Task: estimate the r2SCAN result for H at the coincidence interface of Al(111) with Al2-terminated α-Al2O3(0001) (on the most loosely packed Al site, 0.83 nm²/solute, 3:1 matched surface cells, rotated 30°, Al2O3 strained by 2.8%/2.8%) (remark: not checked against measurements; an idealized interface, with no sites tried inside the Al2O3; the interface's composition is only metastable; the solute relaxes over 1 Å off that site).
Answer: segregation energy relative to an interstitial site in bulk Al (negative = favorable segregation) -0.61 eV

Task: estimate the r2SCAN result for O at the Σ5 (310)[001] symmetric tilt grain boundary in fcc Al (most stable interstitial site, one solute atom per 1.01 nm²) (remark: this method missed its lab check).
Answer: segregation energy relative to an interstitial site in bulk Al (negative = favorable segregation) -0.20 eV